{"compound": "Mn₂MoO₆", "space_group": "P312", "method": "r2SCAN+U", "theoretical density [g/cm3]": 5.13, "energy above the convex hull of competing phases [meV per atom]": 64}